Calculated properties

Ru (ruthenium) (P6<sub>3</sub>/mmc), periodically ordered alloy containing 1 As_Ru per 16 Ru lattice sites, charge-neutral Ru<sub>15</sub>As cell with P-6m2 symmetry, under [0001] uniaxial tensile stress, remaining stresses zero; DFT-r2SCAN (remark: run without spin, though a magnetic state lies lower at the highest stress); strain energy at 1% tensile strain: 2.0 meV per atom; strain energy at 2.5% tensile strain: 12.0 meV per atom; strain energy at 5% tensile strain: 45.5 meV per atom; strain energy at 7.5% tensile strain: 96.2 meV per atom; strain energy at 8.8% tensile strain: 126.6 meV per atom; strain energy at 10% tensile strain: 159.6 meV per atom
W (tungsten) (Pm-3n), A15 phase, pure shear stress on the (001) plane in the [110] direction; DFT-r2SCAN (remark: the structure may change to another form before the highest stress; past the first instability in r2SCAN); E<sub>strain</sub> at shear strain γ = 29.8%: 411.5 meV per atom; E<sub>strain</sub> at shear strain γ = 31.5%: 449.1 meV per atom; E<sub>strain</sub> at shear strain γ = 35%: 525.2 meV per atom; E<sub>strain</sub> at shear strain γ = 38.5%: 605.2 meV per atom; E<sub>strain</sub> at shear strain γ = 42%: 690.3 meV per atom; E<sub>strain</sub> at shear strain γ = 43.8%: 734.5 meV per atom
Ag (silver) (Fm-3m), tensile loading in the [211] direction, uniaxial stress state; DFT-r2SCAN; strain energy at 1% tensile strain: 0.4 meV per atom; strain energy at 2.5% tensile strain: 2.5 meV per atom; strain energy at 5% tensile strain: 9.8 meV per atom; strain energy at 7.5% tensile strain: 21.0 meV per atom
Nb (niobium) (Im-3m), under (110)[1-10] shear, all other stress components relaxed; DFT-r2SCAN (remark: past the first instability in r2SCAN); E<sub>strain</sub> at shear strain γ = 7%: 14.2 meV per atom; E<sub>strain</sub> at shear strain γ = 10.5%: 30.6 meV per atom; E<sub>strain</sub> at shear strain γ = 14%: 54.8 meV per atom; E<sub>strain</sub> at shear strain γ = 17.5%: 86.6 meV per atom; E<sub>strain</sub> at shear strain γ = 19.2%: 104.2 meV per atom; E<sub>strain</sub> at shear strain γ = 21%: 122.7 meV per atom
NaCl (sodium chloride) (Fm-3m), tensile loading in the [100] direction, uniaxial stress state; DFT-r2SCAN (remark: past the first instability in r2SCAN); strain energy at 14.4% tensile strain: 43.9 meV per atom; strain energy at 15% tensile strain: 46.6 meV per atom; strain energy at 15.6% tensile strain: 49.3 meV per atom; strain energy at 16.2% tensile strain: 52.0 meV per atom; strain energy at 17.5% tensile strain: 57.4 meV per atom; strain energy at 20% tensile strain: 68.0 meV per atom
BeSe (beryllium selenide) (F-43m), under (111)[11-2] shear, all other stress components relaxed; DFT-r2SCAN; E<sub>strain</sub> at shear strain γ = 1.4%: 0.5 meV per atom; E<sub>strain</sub> at shear strain γ = 3.5%: 3.0 meV per atom; E<sub>strain</sub> at shear strain γ = 7%: 11.7 meV per atom; E<sub>strain</sub> at shear strain γ = 10.5%: 25.3 meV per atom; E<sub>strain</sub> at shear strain γ = 14%: 43.3 meV per atom; E<sub>strain</sub> at shear strain γ = 17.5%: 65.0 meV per atom
ZrN (zirconium nitride) (Fm-3m), under hydrostatic tension; DFT-r2SCAN (remark: past the first instability in r2SCAN); stored elastic energy at 8% mean normal strain: 440.9 meV per atom; stored elastic energy at 10% mean normal strain: 648.6 meV per atom; stored elastic energy at 12% mean normal strain: 880.2 meV per atom; stored elastic energy at 14% mean normal strain: 1130.1 meV per atom; stored elastic energy at 16% mean normal strain: 1393.7 meV per atom; stored elastic energy at 18% mean normal strain: 1666.9 meV per atom
GaAs (gallium arsenide) (F-43m), under (111)[1-10] shear, all other stress components relaxed; DFT-r2SCAN; E<sub>strain</sub> at shear strain γ = 21%: 111.8 meV per atom; E<sub>strain</sub> at shear strain γ = 24.5%: 147.2 meV per atom; E<sub>strain</sub> at shear strain γ = 28%: 184.6 meV per atom; E<sub>strain</sub> at shear strain γ = 31.5%: 223.2 meV per atom; E<sub>strain</sub> at shear strain γ = 35%: 261.4 meV per atom; E<sub>strain</sub> at shear strain γ = 38.5%: 298.0 meV per atom
TaAl<sub>3</sub> (tantalum trialuminide) (I4/mmm), D0₂₂, ideal shear in the (110)[1-10] system, relaxed (other stresses zero); DFT-r2SCAN (remark: past the first instability in r2SCAN); E<sub>strain</sub> at shear strain γ = 17.5%: 114.5 meV per atom; E<sub>strain</sub> at shear strain γ = 18.8%: 129.6 meV per atom; E<sub>strain</sub> at shear strain γ = 21%: 154.3 meV per atom; E<sub>strain</sub> at shear strain γ = 24.5%: 190.3 meV per atom
Ge (germanium) (Fd-3m), periodically ordered alloy containing 1 In_Ge per 16 Ge lattice sites, neutral Ge<sub>15</sub>In supercell, space group F-43m, (111)[11-2] shear, all other stress components relaxed; DFT-r2SCAN; E<sub>strain</sub> at shear strain γ = 1.4%: 0.4 meV per atom; E<sub>strain</sub> at shear strain γ = 3.5%: 2.7 meV per atom; E<sub>strain</sub> at shear strain γ = 7%: 11.0 meV per atom; E<sub>strain</sub> at shear strain γ = 10.5%: 24.8 meV per atom; E<sub>strain</sub> at shear strain γ = 14%: 43.4 meV per atom; E<sub>strain</sub> at shear strain γ = 17.5%: 66.4 meV per atom
BaF<sub>2</sub> (barium fluoride) (Fm-3m), C1 (fluorite) structure, fully relaxed tensile deformation in the [110] direction; DFT-r2SCAN (remark: past the first instability in r2SCAN); strain energy at 32.5% tensile strain: 255.6 meV per atom